Compound, Space group, System, Theory, Remark, Result
Sc3CoGa3, C2/m, (20-1) surface, DFT-r2SCAN, "on (20−1), O next to Sc, H to Co and Sc", "Ea(H2O* dissociation, r2SCAN) 0.31 eV; E_ads(dissociated H2O, adjacent fragments, r2SCAN) -1.96 eV; ETS for H2O dissociation in r2SCAN -0.669 eV"
Li5Cu2Si2(0001) slab, "P-3m1, No. 164", -, DFT-r2SCAN, "on (0001), O next to Li, H to Li and Si", "Ea(H2O* dissociation, r2SCAN) 0.68 eV; r2SCAN H2O(g) dissociative chemisorption barrier 0.12 eV; ETS for H2O dissociation in r2SCAN 0.12 eV"
La2Ir3Ge5(010) slab, "Ibam, No. 72", -, DFT-r2SCAN, "on (010), O next to La, H to Ir and La", "Ea(H2O* dissociation, r2SCAN) 0.56 eV; ETS for H2O dissociation in r2SCAN -0.278 eV"
NbIr(100) slab, "Pmma, No. 51", -, DFT-r2SCAN, "on (100), O next to Nb, H to Ir and Nb", "Ea(H2O* dissociation, r2SCAN) 0.22 eV; E_ads(dissociated H2O, adjacent fragments, r2SCAN) -2.07 eV; ETS for H2O dissociation in r2SCAN -0.746 eV"
Pd13B2(103) slab, "P-1, No. 2", -, DFT-r2SCAN, "on (103), next to Pd", "Ea(H2O* dissociation, r2SCAN) 0.90 eV; r2SCAN H2O(g) dissociative chemisorption barrier 0.33 eV; E_ads(dissociated H2O, adjacent fragments, r2SCAN) -0.29 eV; ETS for H2O dissociation in r2SCAN 0.335 eV"
L10 MnGa(101) slab, "P4/mmm, No. 123", -, DFT-r2SCAN, "on (101), next to Mn", "Ea(H2O* dissociation, r2SCAN) 1.07 eV; r2SCAN H2O(g) dissociative chemisorption barrier 0.70 eV; ETS for H2O dissociation in r2SCAN 0.701 eV"
V3PdCu(001) slab, "I4mm, No. 107", -, DFT-r2SCAN, "on the Cu side of (001), O next to Cu, H to Cu and V", "Ea(H2O* dissociation, r2SCAN) 0.69 eV; r2SCAN H2O(g) dissociative chemisorption barrier 0.22 eV; ETS for H2O dissociation in r2SCAN 0.217 eV"
Pd16B3(001) slab, "C2/c, No. 15", -, DFT-r2SCAN, "on the Pd8B side of (001), next to Pd", "Ea(H2O* dissociation, r2SCAN) 0.93 eV; r2SCAN H2O(g) dissociative chemisorption barrier 0.37 eV; E_ads(dissociated H2O, adjacent fragments, r2SCAN) -0.26 eV; ETS for H2O dissociation in r2SCAN 0.373 eV"
Ru4Ir3, P63/m, (0001) surface, DFT-r2SCAN, "on (0001), O next to Ru, H to Ir", "Ea(H2O* dissociation, r2SCAN) 0.80 eV; r2SCAN H2O(g) dissociative chemisorption barrier 0.15 eV; E_ads(dissociated H2O, adjacent fragments, r2SCAN) -1.03 eV; ETS for H2O dissociation in r2SCAN 0.152 eV"
Sc3NiGe2, Pnma, (101) surface, DFT-r2SCAN, "on (101), O next to Sc, H to Ge and Sc", "Ea(H2O* dissociation, r2SCAN) 0.17 eV; E_ads(dissociated H2O, adjacent fragments, r2SCAN) -2.65 eV; ETS for H2O dissociation in r2SCAN -1.034 eV"
Mn2Ir(131) slab, "Cmcm, No. 63", -, DFT-r2SCAN, "on (131), O next to Mn, H to Ir and Mn", "Ea(H2O* dissociation, r2SCAN) 0.52 eV; ETS for H2O dissociation in r2SCAN -0.033 eV"
Ta3In(211) slab, "Pm-3n, No. 223", -, DFT-r2SCAN, "on (211), next to Ta", "Ea(H2O* dissociation, r2SCAN) 0.35 eV; ETS for H2O dissociation in r2SCAN -0.807 eV; E_ads(dissociated H2O, adjacent fragments, r2SCAN) -2.72 eV"